Simulation summary

Calculations on c-CeO2(111) (fluorite, Fm-3m, free-standing slab, 4 cation layers) (clean surface) with r2SCAN+rVV10 (remark: not checked against measurements) yield a surface stress component parallel to the 7.67 Å lattice vector (positive = tensile) of 3.59 N/m, a τ⊥ (surface stress normal to the 7.67 Å cell edge, tension positive) of 3.59 N/m and an abs. shear surface stress (along the 7.67 Å cell axis) of 0.00 N/m.